cubic Sc2O3 (Ia-3), vacancy–Zr defect pair (V(O)–Zr(Sc)), charge -1, on the Sc site with 6 O at 2.08 to 2.16 Å, atom: Zr with 5 O at 2.08 to 2.29 Å, part of the defect
functional: PBEsol ΔSCF on r²SCAN geometries
remark: such values missed their lab check, which had only other elements
core-level Zr 3d binding-energy shift (relative to Zr on Sc's site at charge +1): -2.15 eV

amorphous Al2O3 capped with amorphous ZrO2, Zr atom (bonded to 1 H at 2.01 Å and 7 O at 2.08 to 2.48 Å; bonded to the added H; 4.9 Å into the amorphous ZrO2 from the interface) at interstitial H (charge -1; 5.2 Å into the amorphous ZrO2 from the interface) in a stack
functional: HSE06 ΔSCF
remark: atoms' shifts narrowly missed their lab check; one small model of the interface; includes a wider rearrangement of the stack
core-level Zr 3d binding-energy shift (relative to the mean line inside the amorphous ZrO2 without the defect): -0.51 eV

HfZrO4 (Pc), Al on Zr's site next to F on O's site, polar orthorhombic phase, Hf and Zr in alternate (001) planes, charge -2, on the O site with 2 Zr at 2.04 to 2.16 Å and 1 Hf at 2.13 Å, atom: Zr with 6 O at 2.07 to 2.51 Å and 1 F at 2.47 Å, 2.5 Å from the defect
functional: PBEsol ΔSCF on r²SCAN geometries
remark: such values missed their lab check, which had only other elements
core-level Zr 3d binding-energy shift (relative to the perfect crystal): -1.90 eV